Computed values

φ-AgIn2(101), thickness t = 4.3 Å | DFT-PBEsol | surface energy 0.71 J/m2
trigonal C6GeSi5 (P3m1, trigonal), neutral C-on-Ge antisite, 48 atoms/cell | HSE06@PBE | calculated widest gap near the Fermi level 2.591 eV | calculated gap between filled and empty levels 2.591 eV
trigonal ordered Ge1.5Si1.5C (P3m1, trigonal) | DFT-PBE | density of states within about 0.4 eV of the Fermi level 0.264 states/eV per atom
Na3As-type Na3Sb(0001), thickness t = 14.3 Å | DFT-r2SCAN | mean distance to the nearest neighbour 3.093 Å | distance between the film's outermost nuclei 12.40 Å | shortest distance between two atoms 3.068 Å
trigonal ordered MoS1.25Se0.75 (P3m1, trigonal), neutral S vacancy (site 5 of 5), pure-element reservoirs, 36-atom supercell | DFT (LDA) (remark: doubtful: it includes the strain energy of another functional's geometry) | formation energy 3.50 eV
trigonal GeS5SbScSn (P3m1, trigonal) | DFT-HSE06 | calculated band gap 0.92 eV
orthorhombic ordered Hf0.25Ti0.75(100) (Imm2, orthorhombic), thickness t = 9.0 Å | DFT-r2SCAN | surface energy 1.96 J/m2
tetragonal HfO4Si(100) (P-421m, tetragonal), thickness t = 6.7 Å | DFT-r2SCAN | calculated smallest direct gap 4.039 eV
orthorhombic AsGaIn2P2(010) (Imm2, orthorhombic), thickness t = 12.3 Å | DFT-r2SCAN | calculated smallest direct gap 1.266 eV
MnZnTe2 (R3m), (11-20) surface, 8.7 Å film | DFT-PBE (remark: not the ground state) | ionization potential 4.67 eV
monoclinic ordered GeS0.25Se0.25Te0.5 (Pm, monoclinic), neutral Te-on-Se antisite, pure-element reservoirs, 32-atom supercell | r2SCAN+rVV10 (remark: doubtful: it includes the strain energy of another functional's geometry) | formation energy 0.27 eV
cubic H6Mg2Os(111) (Fm-3m, cubic), thickness t = 3.8 Å | HSE06@PBE | calculated smallest direct gap 5.061 eV
orthorhombic InLiSe2(010) (Pna21, orthorhombic), thickness t = 12.6 Å | PBEsol+D3(BJ) | calculated band gap 1.82 eV [experimental value: bulk InLiSe2 (Pna21): band gap 2.85 eV]
monoclinic ordered Hf0.25Zr0.5Ti0.25N (P2/m, monoclinic) | DFT-PBEsol | density of states within about 0.4 eV of the Fermi level 0.363 states/eV per atom
MgCdZn2O4 (P3m1), (11-20) surface, 5.0 Å film | DFT-PBE | mean distance to the nearest neighbour 1.957 Å | distance between the film's outermost nuclei 3.783 Å | shortest distance between two atoms 1.892 Å
orthorhombic CO4Si (C2221, orthorhombic) | PBE+D3 | longitudinal speed of sound in a polycrystal 7.088 km/s | transverse speed of sound in a polycrystal 4.568 km/s | elastic Debye temperature 695.6 K